First-principles data

r²SCAN gives an O atom (bonded to 1 Ga and 2 Zn; 2.91 Å from the defect) at an O vacancy (charge +2; the missing O was bonded to 1 In and 3 Ga; nearest metals Ga at 2.2 Å, In at 2.3 Å, Ga at 2.5 Å, Ga at 2.6 Å and Ga at 3.0 Å) in amorphous phase of In-Ga-Zn-O with 1:3:2 cation stoichiometry (remark: such values missed their lab check; a learned potential made the glass; the sign means little, as η is near 1) a quadrupole coupling C_Q of ¹⁷O of 4.29 MHz and a field-gradient asymmetry η of 0.94.

HSE06 on r2SCAN geometries predicts that an O atom (bonded to 2 In and 1 Ga at 1.89 to 2.40 Å) in a-InGaZnO$_4$ (low density, 5.24 g/cc) (defect-free, quenched sample 1) (remark: such values missed their lab check; a learned potential made the glass) has a quadrupole coupling C_Q of ¹⁷O of -3.00 MHz.

LAK on r2SCAN geometries predicts that an O atom (bonded to 3 In and 1 Zn; 3.45 Å from the defect) at an O vacancy (charge 0; the missing O was bonded to 4 In; nearest metals In at 1.7 Å, In at 2.3 Å, In at 2.6 Å, In at 2.7 Å and Ga at 3.4 Å) in amorphous In-Ga-Zn oxide (In:Ga:Zn = 10:1:1) (remark: such values missed their lab check; a learned potential made the glass; it may ionize in a larger cell) has a quadrupole coupling C_Q of ¹⁷O of 3.56 MHz.

LAK on r2SCAN geometries gives an O atom (bonded to 3 Ga; 3.70 Å from the defect) at an O vacancy holding one H (charge -1; as H on metal; the missing O was bonded to 4 Ga; nearest metals Ga at 1.2 Å, Ga at 1.5 Å, Ga at 3.2 Å, Ga at 3.4 Å and Ga at 3.4 Å) in am-Ga$_2$O$_3$ (remark: such values missed their lab check; a learned potential made the glass; metals trap two of the electrons, and in HSE06 such forms are almost never as stable as charge +1) a quadrupole coupling C_Q of ¹⁷O of 5.21 MHz.

LAK on r2SCAN geometries gives an O atom (bonded to 3 In and 1 Zn; to 2 In and 2 Zn without the defect; 2.70 Å from the defect) at interstitial H (charge -1; as H on metal; nearest metals Zn at 1.6 Å, Zn at 1.8 Å, In at 2.6 Å, In at 2.8 Å and Zn at 3.2 Å) in amorphous In-Zn-O with In:Zn = 1:1 (remark: such values missed their lab check; a learned potential made the glass; usually not the lowest form at this charge; includes a lasting rearrangement of the glass) a quadrupole coupling C_Q of ¹⁷O of 2.09 MHz.

HSE06 on r2SCAN geometries gives an O atom (bonded to 1 Ga and 2 Zn; 3.19 Å from the defect) at interstitial H (charge +1; as a hydroxyl; nearest metals Ga at 2.4 Å, Zn at 2.5 Å, Zn at 2.6 Å, Zn at 3.1 Å and Ga at 3.2 Å) in amorphous phase of In-Ga-Zn-O with 5:1:3 cation stoichiometry (remark: such values missed their lab check; a learned potential made the glass; includes a lasting rearrangement of the glass) a quadrupole coupling C_Q of ¹⁷O of 5.00 MHz.

HSE06 on r2SCAN geometries gives an O atom (bonded to 1 In and 3 Zn; 2.29 Å from the defect) at interstitial H (charge +1; as a hydroxyl; nearest metals Zn at 2.3 Å, Zn at 2.4 Å, Zn at 2.5 Å, Zn at 2.6 Å and In at 2.7 Å) in amorphous phase of In-Ga-Zn-O with 1:1:4 cation stoichiometry (remark: such values missed their lab check; a learned potential made the glass; the sign means little, as η is near 1) a quadrupole coupling C_Q of ¹⁷O of -2.72 MHz.

LAK on r2SCAN geometries gives an O atom (bonded to 4 In; 3.79 Å from the defect) (the lower in coupling of 2 such) at an O vacancy holding two H (charge 0; as two H on metals; the missing O was bonded to 4 In; nearest metals In at 2.0 Å, In at 2.2 Å, In at 2.3 Å, In at 2.6 Å and In at 3.7 Å) in am-In$_2$O$_3$ (remark: such values missed their lab check; a learned potential made the glass) a quadrupole coupling C_Q of ¹⁷O of -2.02 MHz.

LAK on r2SCAN geometries predicts that an O atom (neighbours Ga at 1.87 Å (which has 4 O), Ga at 1.93 Å (4 O), Ga at 2.01 Å (4 O); 1.69 Å from the defect) at an O vacancy (charge +2; the missing O was bonded to 3 Ga; nearest metals Ga at 1.7 Å, Ga at 2.1 Å, Ga at 2.2 Å, Ga at 2.4 Å and Ga at 3.2 Å) in amorphous In-Ga oxide (In:Ga = 1:5) (remark: such values missed their lab check; a learned potential made the glass) has a quadrupole coupling C_Q of ¹⁷O of 5.60 MHz and a field-gradient asymmetry η of 0.23.

r²SCAN predicts that an O atom (bonded to 1 In, 1 Ga and 1 Zn at 1.84 to 2.07 Å) in amorphous In-Ga-Zn oxide (In:Ga:Zn = 2:1:1) (defect-free, quenched sample 1) (remark: such values missed their lab check; a learned potential made the glass) has a quadrupole coupling C_Q of ¹⁷O of 4.94 MHz and a field-gradient asymmetry η of 0.69.

HSE06 on r2SCAN geometries predicts that an O atom (bonded to 1 In, 2 Ga and 1 Zn; 3.65 Å from the defect) at interstitial H (charge +1; as a hydroxyl; nearest metals In at 2.3 Å, In at 2.6 Å, Zn at 2.6 Å, In at 2.6 Å and In at 2.8 Å) in amorphous phase of In-Ga-Zn-O with 4:1:1 cation stoichiometry (remark: such values missed their lab check; a learned potential made the glass) has a quadrupole coupling C_Q of ¹⁷O of 3.55 MHz.

LAK on r2SCAN geometries predicts that an O atom (bonded to 2 In and 2 Zn at 2.01 to 2.13 Å) in amorphous phase of In-Ga-Zn-O with 5:1:6 cation stoichiometry (defect-free, quenched sample 1) (remark: such values missed their lab check; a learned potential made the glass; the sign means little, as η is near 1) has a quadrupole coupling C_Q of ¹⁷O of 2.74 MHz.

HSE06 on r2SCAN geometries predicts that an O atom (bonded to 3 Zn; to 4 Zn without the defect; 3.18 Å from the defect) at an O vacancy (charge +2; the missing O was bonded to 2 Ga and 2 Zn; nearest metals Zn at 1.6 Å, Zn at 2.1 Å, Ga at 2.4 Å, Ga at 2.9 Å and Zn at 3.1 Å) in amorphous Ga-Zn-O with Ga:Zn = 1:2 (remark: such values missed their lab check; a learned potential made the glass; includes a lasting rearrangement of the glass) has a quadrupole coupling C_Q of ¹⁷O of 5.28 MHz.

r²SCAN gives an O atom (bonded to 3 In and 1 Ga; 2.92 Å from the defect) at interstitial H (charge -1; as H on metal; nearest metals In at 1.9 Å, In at 1.9 Å, Ga at 2.8 Å, Ga at 2.9 Å and In at 3.2 Å) in amorphous phase of In-Ga-Zn-O with 4:2:3 cation stoichiometry (remark: such values missed their lab check; a learned potential made the glass; usually not the lowest form at this charge; the sign means little, as η is near 1) a quadrupole coupling C_Q of ¹⁷O of 1.08 MHz and a field-gradient asymmetry η of 0.98.

HSE06 on r2SCAN geometries gives an O atom (bonded to 2 In and 2 Zn; 2.81 Å from the defect) at an O vacancy holding two H (charge 0; as two H on metals; the missing O was bonded to 1 In, 1 Ga and 2 Zn; nearest metals Zn at 1.9 Å, Ga at 1.9 Å, Zn at 2.2 Å, In at 2.8 Å and Ga at 3.4 Å) in amorphous phase of In-Ga-Zn-O with 3:1:2 cation stoichiometry (remark: such values missed their lab check; a learned potential made the glass) a quadrupole coupling C_Q of ¹⁷O of -1.31 MHz.

r²SCAN gives an O atom (bonded to 1 In and 3 Zn at 1.94 to 2.13 Å) in amorphous In-Zn-O with In:Zn = 1:5 (defect-free, quenched sample 2) (remark: such values missed their lab check; a learned potential made the glass) a quadrupole coupling C_Q of ¹⁷O of -1.24 MHz and a field-gradient asymmetry η of 0.68.

r²SCAN predicts that an O atom (bonded to 1 In, 1 Ga and 2 Zn; to 1 In, 1 Ga and 3 Zn without the defect; 3.41 Å from the defect) at an O vacancy (charge +2; the missing O was bonded to 1 In and 2 Ga; nearest metals Ga at 2.6 Å, In at 2.7 Å, Ga at 2.8 Å, Zn at 3.3 Å and Ga at 3.3 Å) in amorphous phase of In-Ga-Zn-O with 2:1:2 cation stoichiometry (remark: such values missed their lab check; a learned potential made the glass) has a quadrupole coupling C_Q of ¹⁷O of 2.47 MHz and a field-gradient asymmetry η of 0.51.

r²SCAN predicts that an O atom (bonded to 1 In and 2 Ga; 2.66 Å from the defect) at interstitial H (charge -1; as H on metal; nearest metals Ga at 1.5 Å, In at 1.9 Å, In at 3.1 Å, Ga at 3.2 Å and Ga at 3.2 Å) in amorphous In-Ga-O with In:Ga = 1:1 (remark: such values missed their lab check; a learned potential made the glass; usually not the lowest form at this charge) has a quadrupole coupling C_Q of ¹⁷O of 6.10 MHz and a field-gradient asymmetry η of 0.35.

r²SCAN predicts that an O atom (bonded to 3 In and 1 Zn; 3.38 Å from the defect) at an O vacancy holding one H (charge -1; as H on metal; the missing O was bonded to 3 In and 1 Ga; nearest metals Ga at 1.6 Å, In at 1.7 Å, In at 2.3 Å, In at 2.5 Å and Ga at 3.7 Å) in amorphous In-Ga-Zn oxide (In:Ga:Zn = 3:2:1) (remark: such values missed their lab check; a learned potential made the glass; it may ionize in a larger cell; metals trap two of the electrons, and in HSE06 such forms are almost never as stable as charge +1) has a quadrupole coupling C_Q of ¹⁷O of -2.23 MHz and a field-gradient asymmetry η of 0.88.

LAK on r2SCAN geometries predicts that an O atom (bonded to 3 In and 1 Ga; 3.95 Å from the defect) at an O vacancy (charge +2; the missing O was bonded to 2 In and 2 Ga; nearest metals Ga at 2.2 Å, In at 2.6 Å, In at 2.7 Å, Ga at 2.7 Å and Ga at 3.4 Å) in amorphous In-Ga-O with In:Ga = 2:1 (remark: such values missed their lab check; a learned potential made the glass) has a quadrupole coupling C_Q of ¹⁷O of -2.55 MHz.

HSE06 on r2SCAN geometries gives an O atom (bonded to 1 In, 1 Ga and 1 Zn at 1.82 to 2.21 Å) in amorphous phase of In-Ga-Zn-O with 1:1:2 cation stoichiometry (defect-free, quenched sample 6) (remark: such values missed their lab check; a learned potential made the glass) a quadrupole coupling C_Q of ¹⁷O of 5.15 MHz.

r2SCAN with semicore states gives an O atom (bonded to 3 Ga at 1.84 to 1.92 Å) in amorphous Ga-Zn-O with Ga:Zn = 5:1 (defect-free, quenched sample 1) (remark: such values missed their lab check; a learned potential made the glass) a quadrupole coupling C_Q of ¹⁷O of 4.84 MHz.

r²SCAN predicts that an O atom (bonded to 2 In and 1 Ga; 3.82 Å from the defect) at interstitial H (charge -1; as a hydroxyl; nearest metals In at 2.6 Å, Ga at 2.6 Å, In at 2.6 Å, Ga at 2.9 Å and Ga at 3.3 Å) in amorphous In-Ga-Zn oxide (In:Ga:Zn = 1:2:1) (remark: such values missed their lab check; a learned potential made the glass; metals trap two of the electrons, and in HSE06 such forms are almost never as stable as charge +1; includes a lasting rearrangement of the glass) has a quadrupole coupling C_Q of ¹⁷O of 4.91 MHz and a field-gradient asymmetry η of 0.38.

r²SCAN predicts that an O atom (bonded to 4 In; 3.85 Å from the defect) at interstitial H (charge -1; as H on metal; nearest metals In at 1.8 Å, In at 2.0 Å, Ga at 2.8 Å, In at 3.0 Å and Ga at 3.1 Å) in amorphous In-Ga oxide (In:Ga = 3:1) (remark: such values missed their lab check; a learned potential made the glass; usually not the lowest form at this charge) has a quadrupole coupling C_Q of ¹⁷O of 2.44 MHz and a field-gradient asymmetry η of 0.68.

LAK on r2SCAN geometries gives an O atom (bonded to 3 In at 2.13 to 2.20 Å) in amorphous In-Zn-O with In:Zn = 5:1 (defect-free, quenched sample 1) (remark: such values missed their lab check; a learned potential made the glass) a quadrupole coupling C_Q of ¹⁷O of 1.93 MHz.

LAK on r2SCAN geometries predicts that an O atom (bonded to 2 In, 1 Ga and 1 Zn; 3.84 Å from the defect) at interstitial H (charge +1; as a hydroxyl; nearest metals Ga at 2.3 Å, Ga at 2.5 Å, Zn at 2.6 Å, In at 2.7 Å and Zn at 3.2 Å) in amorphous phase of In-Ga-Zn-O with 2:2:1 cation stoichiometry (remark: such values missed their lab check; a learned potential made the glass) has a quadrupole coupling C_Q of ¹⁷O of -2.60 MHz.